Calculated properties

The (010) surface of Pt5PdGe2Si (Amm2) (22.8 Å film) was studied in r²SCAN+D3(BJ), where its electron work function equals 5.02 eV.